First-principles data

crystal; system; method; remark; result
polar o-phase (Pca21) HfO2 (011) film with 8 layers of metal ions and vacuum on both sides; c as the polar axis, biaxial strain of +3%, OH⁻/H⁺ adsorbed on the positive/negative polar surfaces, 1 each per 39 Å²; r2SCAN+rVV10; not checked against measurements; "(d_1,2 − d_bulk)/d_bulk for cation planes numbered from the +P face -23.9 %; (d_2,3 − d_bulk)/d_bulk for cation planes numbered from the +P face 12.1 %; (d_3,4 − d_bulk)/d_bulk for cation planes numbered from the +P face -4.3 %; (d_4,5 − d_bulk)/d_bulk for cation planes numbered from the +P face 3.9 %; (d_5,6 − d_bulk)/d_bulk for cation planes numbered from the +P face -4.0 %; (d_6,7 − d_bulk)/d_bulk for cation planes numbered from the +P face 7.1 %"
a free-standing (110) film of 8 cation layers cut from polar orthorhombic (Pca21) Hf0.5Zr0.5O2; polar axis c, Hf and Zr in alternate planes, with 1 NH3 taken up on each face per 37 Å² cell; r2SCAN+rVV10; not checked against measurements; "interlayer relaxation between cation layers 1 and 2 relative to the bulk (numbered from the surface, averaged over both faces) -7.2 %; interlayer relaxation between cation layers 2 and 3 relative to the bulk (numbered from the surface, averaged over both faces) 3.2 %; interlayer relaxation between cation layers 3 and 4 relative to the bulk (numbered from the surface, averaged over both faces) -1.9 %; interlayer relaxation between cation layers 4 and 5 relative to the bulk (numbered from the surface, averaged over both faces) 1.0 %"
polar o-phase (Pca21) ZrO2 (100) film with 6 layers of metal ions and vacuum on both sides; polar c axis, 1 O replaced with F (2 F per O) on each face of a 26 Å² surface cell; r2SCAN+rVV10; not checked against measurements; "interlayer relaxation between cation layers 1 and 2 relative to the bulk (numbered from the surface, averaged over both faces) 0.4 %; interlayer relaxation between cation layers 2 and 3 relative to the bulk (numbered from the surface, averaged over both faces) 0.3 %; interlayer relaxation between cation layers 3 and 4 relative to the bulk (numbered from the surface, averaged over both faces) 0.2 %"